1. wurtzite GaSb(10-10) slab, 11.4 Å thick: PBE ionization energy 4.51 eV; vs measured: GaSb (F-43m): ionisation energy 4.91 eV
2. CsErSe4 [P4/nbm]: MACE-MPA-0 (machine-learned potential) (remark: not the ground state) elastic constant C44 10.93 GPa, Poisson's ratio (Hill average) 0.301, longitudinal speed of sound in a polycrystal 3.269 km/s, transverse speed of sound in a polycrystal 1.743 km/s, elastic Debye temperature 187.3 K
3. Sr2PdO3, (001) film, about 13 Å thick, with Ba for the outermost Sr: HSE06@PBE computed smallest direct gap 2.292 eV
4. ordered PtS0.4Se1.6 [P1], Bi on the Pt site (site 1 of 5), 1 in every 10 substituted: rVV10 substitution energy 1.03 eV
5. GeSSnTe [Cm]: BLYP mean electron mass 0.21 m_e
6. GaInO3 [R3c]: PBEsol static permittivity 14.9
7. lonsdaleite (C) [P63/mmc], (0001) surface, 12.5 Å film, hydrogen-capped: HSE06@PBE ionization energy 3.74 eV
8. Ge3NbSi3Ta2(001) slab [C2], 6.7 Å thick: PET-OMat-S (machine-learned potential) surface energy 1.74 J/m2
9. A15 SnTa3, Ti on the Ta site, 1 in every 24 substituted: PBE substitution energy -0.26 eV
10. Hf, thin film exposing the (11-20) face, thickness ≈ 10 Å, Sc substituted for the outermost Hf: PBEsol work function 3.05 eV
11. rock-salt ClRb [Fm-3m], neutral Cl self-interstitial, Rb-rich case, periodic cell with 32 atoms: PET-OMat-S (machine-learned potential) defect formation energy 4.12 eV
12. ordered Ti0.5Zr0.5O2 [P21/c]: MACE-MPA-0 (machine-learned potential) volume 11.9 Å³/atom
13. NbSe2 [P63/mmc], sheet, 3 layers: PBE+D3(BJ) mean distance to the nearest neighbour 2.596 Å, height between the outermost atoms 16.05 Å, mean spacing of the layers 6.335 Å
14. CdSeSn2Te2(010) slab [P21/m], 4.4 Å thick: MACE-MPA-0 (machine-learned potential) surface energy 0.08 J/m2
15. SrBaH4 [P4/mmm]: PBEsol volume 18.4 Å³/atom
16. In4S2SeTe [P3m1]: PBE+D3(BJ) lattice constant a 4.035 Å, lattice constant c 16.49 Å, density 5.214 g/cm³, mean distance to the nearest neighbour 2.650 Å, mean distance from In to its 4 nearest neighbours 2.687 Å